Simulation summary

1. amorphous Ge47Si17Te36: r²SCAN (remark: a learned potential made the glass) static relative permittivity ε_r 23.5
2. Al0.67Si0.21B0.12Ox glass: r²SCAN (remark: a learned potential made the glass) static relative permittivity ε_r 7.38
3. Si-Al-B-O-N glass (cation ratio Si:Al:B = 54:30:16, N/(N+O) = 0.44): r²SCAN (remark: a learned potential made the glass) static relative permittivity ε_r 6.50
4. Ga–Ge–Te glass (29 at.% Ga, 40 at.% Ge and 31 at.% Te): r2SCAN with HSE06's shift (remark: a learned potential made the glass; this method failed a lab check: Tauc gap, between like materials) calculated Tauc bandgap E_g 0.649 eV
5. amorphous Ni65Si35: r²SCAN (remark: a learned potential made the glass) density (d) 7.244 g/cm3, average coordination number 11.9, bond length averaged over all bonds 2.480 Å, formation energy per atom (E_form) -0.420 eV atom⁻¹
6. Ta0.53Nb0.39Zr0.08Ox glass: r2SCAN with HSE06's shift (remark: a learned potential made the glass) calculated Tauc bandgap E_g 4.30 eV, index of refraction (n) for 633 nm light 2.127
7. Hf0.42Zr0.3La0.28Ox glass: r2SCAN with HSE06's shift (remark: a learned potential made the glass) calculated Tauc bandgap E_g 5.28 eV, index of refraction (n) for 633 nm light 2.092
8. Ga–Ge–Se glass (16 at.% Ga, 45 at.% Ge and 39 at.% Se): r2SCAN with HSE06's shift (remark: a learned potential made the glass) index of refraction (n) for 1550 nm light 3.952
9. Al-Zr-O-N glass (cation ratio Al:Zr = 89:11, N/(N+O) = 0.2): r2SCAN+rVV10 (remark: a learned potential made the glass) density (d) 3.471 g/cm3, elastic modulus 167 GPa, cation coordination number (mean) 4.59, bond length averaged over all bonds 1.871 Å, formation energy per atom (E_form) -2.85 eV atom⁻¹
10. SiMgGeOx glass (Si:Mg:Ge = 82:12:6): r²SCAN (remark: a learned potential made the glass) static relative permittivity ε_r 4.55
11. amorphous Hf74Si26 oxynitride with 43% N: r2SCAN with HSE06's shift (remark: a learned potential made the glass) calculated Tauc bandgap E_g 3.59 eV, index of refraction (n) for 633 nm light 2.265
12. amorphous In48Sn25Ga18Al9 oxide: r²SCAN (remark: a learned potential made the glass) static relative permittivity ε_r 14.1
13. non-crystalline Mo–W–Y (49 at.% Mo, 34 at.% W and 17 at.% Y): r²SCAN (remark: a learned potential made the glass) density (d) 11.17 g/cm3, average coordination number 12.6, bond length averaged over all bonds 2.993 Å, formation energy per atom (E_form) 0.389 eV atom⁻¹
14. YTiOx glass (Y:Ti = 76:24): r²SCAN (remark: a learned potential made the glass) static relative permittivity ε_r 20.6
15. amorphous Zr90Ta10 oxide: r2SCAN with HSE06's shift (remark: a learned potential made the glass) calculated Tauc bandgap E_g 5.04 eV, index of refraction (n) for 633 nm light 2.186
16. Si0.289C0.373N0.337:H glass (17 at.% H, 2.138 g/cm3): r2SCAN+rVV10 (remark: a learned potential made the glass) elastic modulus 130 GPa, average coordination number 3.26, bond length averaged over all bonds 1.687 Å, formation energy per atom (E_form) -0.277 eV atom⁻¹, hydrostatic pressure -3.6 GPa
17. Ge–As–Te–S glass (21 at.% Ge, 13 at.% As, 45 at.% Te and 21 at.% S): r2SCAN+rVV10 (remark: a learned potential made the glass) density (d) 4.735 g/cm3, elastic modulus 21.1 GPa, average coordination number 2.58, bond length averaged over all bonds 2.528 Å, formation energy per atom (E_form) -0.0214 eV atom⁻¹
18. amorphous Ga13In9Se64Te14: r²SCAN (remark: a learned potential made the glass) static relative permittivity ε_r 15.1
19. amorphous Si50Al23Ti22Zr5 oxide: r²SCAN (remark: a learned potential made the glass) static relative permittivity ε_r 6.89
20. Si-O-N glass (N/(N+O) = 0.5): r²SCAN (remark: a learned potential made the glass) static relative permittivity ε_r 5.96
21. Si-Al-B-O-N glass (cation ratio Si:Al:B = 64:26:10, N/(N+O) = 0.35): r²SCAN (remark: a learned potential made the glass) static relative permittivity ε_r 6.40
22. non-crystalline Co–Ni–B (60 at.% Co, 12 at.% Ni and 28 at.% B): r²SCAN (remark: a learned potential made the glass) density (d) 8.131 g/cm3, average coordination number 12.0, bond length averaged over all bonds 2.353 Å, formation energy per atom (E_form) -0.00583 eV atom⁻¹
23. Si0.5Ta0.5Ox glass: r²SCAN (remark: a learned potential made the glass) static relative permittivity ε_r 8.85
24. amorphous Ta51Al29Nb20 oxide: r²SCAN (remark: a learned potential made the glass) static relative permittivity ε_r 17.2
25. Si–Te glass (12 at.% Si and 88 at.% Te): r2SCAN+rVV10 (remark: a learned potential made the glass) density (d) 5.255 g/cm3, elastic modulus 17.9 GPa, average coordination number 2.42, bond length averaged over all bonds 2.719 Å, formation energy per atom (E_form) 0.0870 eV atom⁻¹
26. amorphous La54Hf28Al18 oxide: r²SCAN (remark: a learned potential made the glass) static relative permittivity ε_r 20.9
27. As–Te–S glass (18 at.% As, 6 at.% Te and 76 at.% S): r2SCAN with HSE06's shift (remark: a learned potential made the glass) index of refraction (n) for 1550 nm light 2.390
28. Al0.59Ti0.32La0.09Ox glass: r2SCAN+rVV10 (remark: a learned potential made the glass) density (d) 3.837 g/cm3, elastic modulus 127 GPa, cation coordination number (mean) 5.19, bond length averaged over all bonds 1.958 Å, formation energy per atom (E_form) -3.31 eV atom⁻¹
29. Zr-Si-O-N glass (cation ratio Zr:Si = 57:43, N/(N+O) = 0.32): r2SCAN with HSE06's shift (remark: a learned potential made the glass) calculated Tauc bandgap E_g 3.78 eV, index of refraction (n) for 633 nm light 2.150
30. amorphous Hf59Y35Si6 oxide: r²SCAN (remark: a learned potential made the glass) static relative permittivity ε_r 19.9
31. As–Se glass (33 at.% As and 67 at.% Se): r²SCAN (remark: a learned potential made the glass) static relative permittivity ε_r 10.0
32. non-crystalline Zr–Co–Al (53 at.% Zr, 31 at.% Co and 16 at.% Al): r²SCAN (remark: a learned potential made the glass) density (d) 6.619 g/cm3, average coordination number 12.1, bond length averaged over all bonds 2.935 Å, formation energy per atom (E_form) -0.189 eV atom⁻¹